Simulation summary

InGaZnO4 in the amorphous phase, O atom (neighbours Zn at 1.98 Å (which has 5 O), Zn at 2.09 Å (4 O), In at 2.14 Å (4 O), In at 2.36 Å (3 O); 3.03 Å from the defect) at an O vacancy holding one H (charge -1; as H on metal; the missing O was bonded to 2 In, 1 Ga and 1 Zn; nearest metals Zn at 1.6 Å, Ga at 2.2 Å, In at 2.4 Å, Ga at 3.1 Å and In at 3.3 Å) by HSE06 ΔSCF on r²SCAN geometries (remark: not checked against measurements; a learned potential made the glass; metals trap two of the electrons, and in HSE06 such forms are almost never as stable as charge +1; without the cell's charged background, about 0.2 eV higher per unit of positive charge) -> O 1s core-level binding energy shift relative to the O average in the defect-free film -0.23 eV
β-Si3N4(0001) (6.0 NH2/nm², 6.0 NH/nm²), O atom (in C5MoO5; bonded to C; 2.7 Å above the adsorbate-free surface's top heavy atom; one of 4 alike) of the adsorbed product of the step Mo(CO)6 → Mo(CO)5* + CO, at a coverage of 0.67/nm² by PBEsol ΔSCF on r²SCAN+rVV10 geometries (remark: not checked against measurements; the product may have lower forms) -> core-level O 1s binding-energy shift (relative to O bonded to C in gaseous hexacarbonylmolybdenum) -2.50 eV
single-layer WSe2 with an amorphous Al2O3 overlayer, O atom (bonded to 3 Al at 1.76 to 1.83 Å; 5.9 Å into the amorphous Al2O3 from the interface) in a stack by r²SCAN ΔSCF on HSE06+D3(BJ) geometries (remark: atoms' shifts narrowly missed their lab check; one small model of the interface) -> O 1s CLS vs. mean BE inside a-Al2O3 0.55 eV
amorphous In-Ga-Zn oxide (In:Ga:Zn = 2:1:1), O atom (of a hydroxyl; neighbours Ga at 1.89 Å (which has 4 O), Zn at 2.17 Å (5 O), In at 2.19 Å (5 O); H at 1.012 Å; 1.01 Å from the defect) at interstitial H (charge +1; as a hydroxyl; nearest metals Ga at 2.5 Å, In at 2.6 Å, In at 2.6 Å, Zn at 2.8 Å and In at 2.9 Å) by r²SCAN ΔSCF (remark: a learned potential made the glass; without the cell's charged background, about 0.2 eV higher per unit of positive charge) -> O 1s core-level binding energy shift relative to the O average in the defect-free film 1.55 eV